DFT results

When an antimony-for-tin substitution (next to 1 Ge and 3 Si) in monoclinic ordered Sn0.5Ge0.125Si0.375 in Pm (25% Sb) is calculated with DFT-PBE, the lattice constant a is 7.745 Å, the lattice constant b is 4.299 Å, the lattice constant c is 7.423 Å, the mean distance from the doped site to its 4 nearest neighbours is 2.768 Å and the change in volume per atom is 1.824 %.

When Zn substituting for Co (site 3 of 3) in Fe6Co5Ni in Pmmm (10% Zn) is calculated with DFT-PBE, the lattice constant a is 2.870 Å, the lattice constant b is 5.683 Å, the lattice constant c is 8.548 Å, the mean distance from the doped site to its 8 nearest neighbours is 2.513 Å and the change in volume per atom is 0.823 %.